First-principles data

| Compound | System | Method | Remark | Thermochemical threshold energy at 0 K [eV] |
|---|---|---|---|---|
| gas-phase dissociative electron attachment e⁻ + Rh(C5Me5)(CO) → Rh(CO) + C5Me5⁻ | - | ωB97M-V//ωB97X-D3(BJ) | not checked against measurements; a ground state's spin is unsure | 1.51 |
| the gas-phase dissociative electron attachment e⁻ + PH2(OH) → PH(OH)⁻ + H | - | CCSD(T)//ωB97X-D3(BJ) | not checked against measurements | 2.51 |
| the gas-phase dissociative ionization e⁻ + GeH(NH2)3 → GeH(NH2)2⁺ + NH2 + 2 e⁻ | - | PBE0-D3(BJ)//ωB97X-D3(BJ) | not checked against measurements | 9.87 |
| gas-phase dissociative electron attachment e⁻ + In(EtCp)Me2 → InMe2 + EtCp⁻ | - | PBE0-D3(BJ)//ωB97X-D3(BJ) | not checked against measurements | 0.86 |
| gas-phase dissociative ionization e⁻ + CuMe → Cu + CH3⁺ + 2 e⁻ | - | ωB97M-V//ωB97X-D3(BJ) | not checked against measurements | 12.18 |
| process e⁻ + C2F5I → CF2I⁻ + CF3 (DEA, gas phase) | parent molecule: pentafluoroiodoethane | ωB97M-V//ωB97X-D3(BJ) | not checked against measurements | 1.38 |
| the gas-phase dissociative ionization e⁻ + CHF2CN → CHF2 + CN⁺ + 2 e⁻ | parent molecule: difluoroacetonitrile | r2SCAN-D4//ωB97X-D3(BJ) | - | 18.50 |
| gas-phase dissociative electron attachment e⁻ + LaMe → La + CH3⁻ | - | PBE0-D3(BJ)//ωB97X-D3(BJ) | not checked against measurements; an atom's spin-orbit lowering may be too small | 2.70 |
| gas-phase ion-pair formation e⁻ + SiMe(OEt)2 → SiMe(OEt)⁺ + OEt⁻ + e⁻ | - | r2SCAN-D4//ωB97X-D3(BJ) | not checked against measurements | 9.42 |
| the gas-phase dissociative electron attachment e⁻ + InCl2(NEt2) → InCl(NEt2) + Cl⁻ | - | B2GP-PLYP-D3(BJ)//ωB97X-D3(BJ) | not checked against measurements | 0.11 |
| gas-phase dissociative ionization e⁻ + ZnCl(dmp) → Zn(dmp)⁺ + Cl + 2 e⁻ | dmp: 3-dimethylaminopropyl | r2SCAN-D4//ωB97X-D3(BJ) | not checked against measurements | 10.62 |
| gas-phase dissociative electron attachment e⁻ + SiF3(NHMe) → SiF3 + NHMe⁻ | - | ωB97M-V//ωB97X-D3(BJ) | not checked against measurements | 4.47 |
| dissociative attachment process e + SnFCl3 → F + SnCl3⁻ in the gas phase | - | PBE0-D3(BJ)//ωB97X-D3(BJ) | not checked against measurements | 0.43 |
| gas-phase dissociative ionization e⁻ + BMe(NEt2) → B(NEt2)⁺ + CH3 + 2 e⁻ | - | ωB97M-V//ωB97X-D3(BJ) | not checked against measurements | 10.83 |
| the gas-phase dissociative electron attachment e⁻ + i-C3F7OCH3 → (CF3)2CFOCH2 + H⁻ | parent molecule: heptafluoroisopropyl methyl ether | PBE0-D3(BJ)//ωB97X-D3(BJ) | not checked against measurements | 3.50 |
| dissociative attachment of a free electron to an isolated ZnO molecule producing Zn and O⁻ | - | B2GP-PLYP-D3(BJ)//ωB97X-D3(BJ) | not checked against measurements; the neutral has a lower form | -0.32 |
| the gas-phase dissociative ionization e⁻ + In(OEt) → In⁺ + OEt + 2 e⁻ | - | CCSD(T)//ωB97X-D3(BJ) | not checked against measurements; a structure keeps a stray imaginary mode | 9.22 |
| gas-phase dissociative ionization e⁻ + Ti(MeCp)Br3 → TiBr3⁺ + MeCp + 2 e⁻ | - | B2GP-PLYP-D3(BJ)//ωB97X-D3(BJ) | not checked against measurements | 12.01 |
| gas-phase EI fragmentation pathway NbO(NH2) + e⁻ → Nb(NH2) + O⁺ + 2e⁻ | - | r2SCAN-D4//ωB97X-D3(BJ) | not checked against measurements | 21.01 |
| gas-phase dissociative electron attachment e⁻ + SiH3(OMe) → SiH2(OMe) + H⁻ | - | PBE0-D3(BJ)//ωB97X-D3(BJ) | not checked against measurements | 3.13 |
| gas-phase dissociative electron attachment e⁻ + TaF4(OtBu) → TaF3(OtBu) + F⁻ | - | r2SCAN-D4//ωB97X-D3(BJ) | not checked against measurements | 2.87 |
| gas-phase EI fragmentation pathway SiH(OH)2 + e⁻ → Si(OH)2 + H⁺ + 2e⁻ | - | ωB97M-V//ωB97X-D3(BJ) | not checked against measurements | 15.01 |
| gas-phase electron-impact dissociative ionization AuCl(CO) + e⁻ → CO⁺ + AuCl + 2e⁻ | - | ωB97M-V//ωB97X-D3(BJ) | not checked against measurements | 16.36 |
| gas-phase dissociative ionization e⁻ + AlH(NEtMe) → Al(NEtMe) + H⁺ + 2 e⁻ | - | ωB97M-V//ωB97X-D3(BJ) | not checked against measurements | 15.06 |